DFT results

Ba₂Nd₂Fe₄O₁₁ [Cmmm, orthorhombic], (201) surface plane / r2SCAN / γ_surf 1.20 J m⁻²
Sr₂PdSn₆ [Cmce, orthorhombic], (111) surface plane / r2SCAN / γ_surf 0.69 J m⁻²
Hf2Zr6N [P-3m1], (10-10) surface / r2SCAN / γ_surf 1.92 J m⁻²
MoSn2 [P6222], (0001) surface / r2SCAN / γ_surf 1.16 J m⁻²
TiNb₅C₄ [C2/m, monoclinic], (11-2) surface plane / r2SCAN / γ_surf 2.17 J m⁻²
dirubidium carbonate [P2₁/c, monoclinic], (001) surface plane / r2SCAN+rVV10 / γ_surf 0.35 J m⁻²
Ru2Ir5 [R-3m], (0001) surface / r2SCAN / γ_surf 2.27 J m⁻²
Ti₂InN [P6₃/mmc, hexagonal], (0001) surface plane / LDA / γ_surf 2.08 J m⁻²
BaAu₂Zn₃ [C2/m, monoclinic], (101) surface plane / r2SCAN / γ_surf 0.67 J m⁻²
rorisite (CaClF) [P4/nmm], (001) surface / r2SCAN / γ_surf 0.15 J m⁻²
ZrNi₂B₂ [I4/mmm, tetragonal], (110) surface plane, spin-unpolarized / r2SCAN / γ_surf 2.75 J m⁻²
NiGaGe [F-43m, cubic], (111) surface plane, spin-unpolarized / r2SCAN / γ_surf 1.10 J m⁻²
Cd₂GaBi₅ [Cm, monoclinic], (10-1) surface plane / r2SCAN+rVV10 (remark: perhaps lowered by a distortion) / γ_surf 0.49 J m⁻²
MgAs₄ [P4₁2₁2, tetragonal], (103) surface plane / r2SCAN+rVV10 / γ_surf 0.80 J m⁻²
Lu₂Zr₂O₇ [C2/m, monoclinic], (132) surface plane / r2SCAN+rVV10 / γ_surf 1.35 J m⁻²
LiPd2Sb2 [P-6m2], (10-11) surface / r2SCAN / γ_surf 0.22 J m⁻²
La3RhIr [C2/m], (101) surface / r2SCAN (remark: perhaps lowered by a distortion) / γ_surf 0.79 J m⁻²
Ca₃Cu₈Sn₄ [P6₃mc, hexagonal], (21-31) surface plane / r2SCAN / γ_surf 1.05 J m⁻²
ZnScGaO4 [R3m], (11-20) surface / r2SCAN / γ_surf 1.27 J m⁻²
BiTeSe₄ [P2/m, monoclinic], (11-1) surface plane / r2SCAN+D3 / γ_surf 0.27 J m⁻²
V₂Cu₃Sb₄ [P6₃/mmc, hexagonal], (10-10) surface plane / r2SCAN / γ_surf 0.98 J m⁻²
Li2PdGe [F-43m], (331) surface / r2SCAN+rVV10 / γ_surf 1.06 J m⁻²
Ag₁₆Zn₈ZrSi₇Se₃₂ [I-4, tetragonal], (101) surface plane / r2SCAN / γ_surf 0.31 J m⁻²
La₂Cu₂Ga [Immm, orthorhombic], (001) surface plane / r2SCAN / γ_surf 0.91 J m⁻²